Computed values

Compound & Space group & System & Theory & Remark & Result \\
\hline
amorphous SiOCN with 11 at.% H (Si₄₀O₄₀N₁₈C₁₀H₁₄ model) & - & reaction Si-O + H2O → Si-OH + H-O of one molecule with one Si-O bond, attack at the Si of one SiO2C2 unit, 1.68 Å bond picked for low saddle-point energy, leaving O shared by 2 Si with a bridging angle of 133° & r2SCAN+rVV10 & not checked against measurements; the glass is a bond-switching model & pre-reaction complex (PRC) formation energy from the free gas molecule and the empty glass host -0.31 eV \\
Sr-Hf co-doped wurtzite AlN with 25% Sr and 25% Hf on the cation sites & - & no applied stress, one SQS realization with cell contents Al₂₄Sr₁₂Hf₁₂N₄₈ & r2SCAN+rVV10 & - & mean Born effective charge of aluminum at right angles to the c axis 2.68 e; mean Born dynamical charge of Al along [0001] or [001] (c axis) 2.81 e; mean Born effective charge of strontium at right angles to the c axis 2.33 e; mean Born dynamical charge of Sr along [0001] or [001] (c axis) 2.37 e; mean Born effective charge of hafnium at right angles to the c axis 3.55 e; mean Born dynamical charge of Hf along [0001] or [001] (c axis) 3.65 e \\
the reaction Ru(dmpd)2* + O* → Ru(CH3C(CH)CHC(CH2)CH3)(dmpd)* + OH* on Ru(0001) & - & dmpd: 2,4-dimethylpentadienyl & rev-vdW-DF2 & this method missed its lab check; a lower path, on which other bonds change too, may exist & E_act vs. separately adsorbed reactants 1.14 eV \\
AlMe3 adsorbed on amorphous Si3N4 with 4.3 F and 4.3 NH per nm² & - & non-dissociative adsorption, θ = 0.86 nm⁻² & r2SCAN+rVV10 in VASP & not checked against measurements; one small patch, and a learned potential made the glass; the surface is metastable, as it has a lower form & adsorption energy with respect to half a free trimethylaluminium dimer -0.52 eV \\
tetragonal GeSi₃ & P4̄m2 & Hf substitutional on Ge, ordered alloy, at the chemical-potential limit that minimizes the defect formation energy, μ_Hf = -1.72 eV and μ_Ge = 0 eV referenced to the elements & r2SCAN with HSE06 band edges & not checked against measurements & formation energy in the +1 charge state with the Fermi level at the valence band maximum 4.36 eV; formation energy in the 0 charge state with the Fermi level at the valence band maximum 4.09 eV; formation energy (EF = Eg/2) 4.09 eV \\
amorphous InGaZnO4 (cooled at 3 K/ps) & - & In atom (bonded to 6 O; 3.57 Å from the defect) at interstitial H (charge -1; as H on metal; nearest metals Zn at 1.6 Å, Ga at 2.0 Å, Zn at 2.2 Å, Zn at 2.8 Å and Ga at 2.9 Å) & HSE06 on r2SCAN geometries & such values missed their lab check, which had only other elements; a learned potential made the glass; usually not the lowest form at this charge & C_Q (e²qQ/h) of ¹¹⁵In 189 MHz \\
reaction Ni(tmeda)Cl2(g) + 4 SiH3Cl(g) → NiSi(s) + tmeda(g) + 3 SiCl2(g) + 6 H2(g) & - & tmeda: tetramethylethylenediamine & rev-vdW-DF2 & this method missed its lab check, putting depositions too far uphill & ΔEel for the reaction 1.86 eV; ΔrG at 200 °C, pi = 1 bar for every gas -1.73 eV; ΔrG at 300 °C, pi = 1 bar for every gas -2.38 eV; ΔrG at 400 °C, pi = 1 bar for every gas -3.04 eV \\
unsupported (011) nanosheet comprising 8 cationic layers of orthorhombic Pca21-HfO₂ & - & polar axis ∥ c, 1 O_ads (peroxide)/37 Å² on each face & r2SCAN+rVV10 & not checked against measurements; it may have no barrier to the lower form; only metastable & film-center polar displacement along the bulk polar direction divided by the bulk polar displacement 44 %; modulus of the in-plane polar displacement uIP (cations relative to anions, slab centre) 0.142 Å; polar cation shift u⊥ w.r.t. anions (film center, toward the + face) 0.057 Å \\
molybdenite (molybdenum disulphide) & P6₃/mmc & O substitutional on S paired with a P substitutional on S, polytype 2H, measured unit-cell dimensions, charge q = -1 & r2SCAN meta-GGA & such values missed their lab check, which had only other elements & initial-state Mo 3d core-level binding-energy shift relative to the perfect crystal, averaged over 3 atoms 1.8 Å from the defect center -0.48 eV; initial-state S 2p core-level binding-energy shift relative to the perfect crystal, averaged over 6 atoms 3.4 Å from the defect center -0.37 eV; initial-state S 2p core-level binding-energy shift relative to the perfect crystal, averaged over 6 atoms 3.6 Å from the defect center -0.49 eV \\
an O vacancy near the interface of amorphous SiO2 on amorphous InGaZnO4 (model 2) & - & 3.4 Å into the amorphous InGaZnO4 from interface 2, at a site bonded to 1 Ga + 1 In + 1 Zn, Fermi level at the VBM of amorphous InGaZnO4, against O2 molecules & HISS & one site in one model; includes a wider rearrangement of the stack; a lower structure may be missing; not checked against measurements & E^f (q = +2) -1.27 eV \\
polar orthorhombic (Pca21) Hf0.5Zr0.5O2 with Se on 3.12% of the anion sites & - & no applied stress, one SQS realization with cell contents Hf₁₆Zr₁₆O₆₂Se₂ & DFT (PBEsol) & not checked against measurements & K_VRH 200 GPa; shear modulus (Voigt–Reuss–Hill average) 87 GPa \\
m-zirconium dioxide & - & interstitial Au, in the lowest-energy configuration along its migration path & r2SCAN meta-GGA & a rival form or path lies close; not checked against measurements & relaxation volume in charge state +3 with the Fermi level at the valence band maximum 14.3 Å3; trace of the relaxation volume tensor for q = +3, EF at the CBM 14.6 Å3 \\
amorphous In-Ga-Zn-O (In:Ga:Zn = 4:1:1) & - & hydroxyl's O at interstitial H (charge +1) & LAK with a full core hole on r2SCAN geometries & such values missed their lab check; a learned potential made the glass; some sites aren't minima in HSE06; some sites include a lasting rearrangement of the glass & mean O K-edge NEXAFS onset of the 5 sites having 3 In as bonded neighbours (threshold of 0.25 Mb, spectra broadened by 1 eV and calibrated to the experimental peak of ZnO) 533.37 eV; O K-edge NEXAFS centroid position (528 to 548 eV, broadened by 1 eV, energy axis calibrated on the experimental ZnO peak, mean of 16 absorbing sites) 539.37 eV; lowest O K-edge XAS centroid among 16 sites (528–548 eV window, 1 eV broadening, aligned to the experimental peak of ZnO) 538.90 eV; spectral centre of mass of the O K-edge absorption (528 to 548 eV, 1 eV smearing, calibrated using the measured peak of ZnO, maximum among 16 sites) 539.95 eV; dispersion (1 s.d.) of oxygen K-edge X-ray absorption centroids across 16 sites 0.29 eV; normalized first moment of the O K-edge absorption spectrum over 528–548 eV (1 eV broadening, calibrated to the measured ZnO peak, 3-site average for O bound to 2 In) 539.27 eV \\
isolated neutral Kr–Ru atom pair & - & lowest state found, V(r)/(Z_1Z_2e²/4πε_0r) & scalar-relativistic r2SCAN & not checked against measurements; the basis may hold a barely bound electron too tightly & screening function χ at an internuclear separation of 0.35 Å 0.100 \\
aqueous conversion of [Ge(H2SiO4)(OH)4]²⁻ (trigonal bipyramidal, singlet, ligand bound by 1 O, protonated at O ×2) to [Ge(H3SiO4)(OH)5]²⁻ (octahedral, singlet, ligand bound by 1 O, protonated at O ×3) & - & balanced by liquid water; ligand, in any protonation state: silicate & PBE0-D3(BJ)/SMD//B3LYP-D4 with no outer waters & not checked against measurements & Gibbs energy change under standard-state conditions at 25 °C 7.7 kJ/mol \\
amorphous In-Ga-Zn-O (In:Ga:Zn = 5:1:3) & - & In atom (bonded to 5 O; 2.82 Å from the defect) at interstitial H (charge -1; as a hydroxyl; nearest metals Zn at 2.6 Å, In at 2.8 Å, In at 2.9 Å, In at 3.1 Å and In at 3.1 Å) & HSE06 on r2SCAN geometries & such values missed their lab check, which had only other elements; a learned potential made the glass; metals trap two of the electrons, and in HSE06 such forms are almost never as stable as charge +1; includes a lasting rearrangement of the glass & C_Q (e²qQ/h) of ¹¹⁵In -250 MHz \\
gallium antimonide & - & interstitial Mg & DD-RSH-CAM & an unsure finite-size correction; a lower state may be missing; spin-orbit coupling matters here, and is left out; a less sure level; may be too deep; this method missed its lab check & charge-state transition level (2+/+) referenced to the VBM 0.70 eV; charge-state transition level (2+/+) under the CBM 0.32 eV; charge-state transition level (+/0) referenced to the VBM 1.00 eV; donor ionization energy (+/0) 0.01 eV \\
bare Cu(111) & - & trimethylaluminium adsorbed, 0.88 nm² cell, gas at 10 Pa & transition-state theory on r2SCAN+rVV10 & - & log10 of the equilibrium site occupancy (fraction of sites) by the intact molecule at 250 °C, neglecting reactions -2.8 \\
OH-covered Si-terminated (101̄1) surface of hexagonal MoSi₂ & - & simulation cell of 1.07 nm² in the surface plane & r2SCAN+rVV10//rev-vdW-DF2 & not checked against measurements; the surface itself rearranges & adlayer formation energy per adsorbate at 3.7/nm², with gaseous H₂O and H₂ as reference states -1.26 eV; adlayer formation energy per adsorbate at 7.5/nm², with gaseous H₂O and H₂ as reference states -1.18 eV; adlayer formation energy per adsorbate at 11.2/nm², with gaseous H₂O and H₂ as reference states -1.17 eV; adlayer formation energy per adsorbate at 13.1/nm², with gaseous H₂O and H₂ as reference states -1.16 eV; adlayer formation energy per adsorbate at 15.0/nm², with gaseous H₂O and H₂ as reference states -1.12 eV \\
indium zinc oxide (amorphous, 5 In per 1 Zn) & - & O atom (bonded to 4 In; 2.79 Å from the defect) at interstitial H (charge -1; as H on metal; nearest metals In at 1.9 Å, In at 2.0 Å, In at 2.2 Å, In at 3.2 Å and Zn at 3.3 Å) & HSE06 on r2SCAN geometries & such values missed their lab check; a learned potential made the glass; usually not the lowest form at this charge & C_Q(¹⁷O) 2.24 MHz \\
the reaction Ir(EtCp)(cod)* → Ir(cyclo[CCH2CH2CHCHCH2CH2CH])(EtCp)* + H* on Si-terminated IrSi(011) (axes b < a < c) & - & cod: 1,5-cyclooctadiene & r2SCAN+rVV10//rev-vdW-DF2 & this method puts whole depositions too far uphill & reaction energy at infinite separation of the adsorbed species -1.21 eV \\
4H-SiC & P63mc & interstitial C next to interstitial N, 4H polytype, charge +1, on the Si site with 4 C at 1.89 to 1.90 Å and the C site with 4 Si at 1.88 to 1.90 Å, atom: N with 1 C at 1.43 Å and 3 Si at 1.82 to 1.89 Å, part of the defect & PBEsol ΔSCF on r2SCAN geometries & such values missed their lab check & N 1s binding energy minus that of nitrogen substituting for carbon in charge state +1 0.12 eV \\
α-quartz silica & - & C substitutional on O paired with a C substitutional on Si, charge +1, spin 1/2, about C1 symmetry, nucleus: O with 1 C at 1.28 Å and 1 Si at 1.70 Å, 2.31 Å from the atom with the most spin & HSE06 hybrid DFT & - & isotropic part of the ¹⁷O hyperfine tensor -24.0 MHz; uniaxial hyperfine constant b of the oxygen-17 nucleus (A∥ = a + 2b) -9.29 MHz; electric quadrupole interaction constant eQV_zz/h of O-17 -8.53 MHz; EFG asymmetry parameter η 0.68; spin density integrated over the atom's Voronoi cell 0.052 electrons; s-orbital spin population in the atom's PAW sphere 0.003 electrons \\
gas-phase ion-pair process e⁻ + SeO(OH) → SeO⁺ + OH⁻ + e⁻ & - & - & r2SCAN-D4//ωB97X-D3(BJ) & not checked against measurements & reaction threshold energy from thermochemistry at 0 K 11.10 eV \\